At the WC level, NbMoAuAl5 in Pmm2 shows a volume per atom of 15.6 Å³ per atom.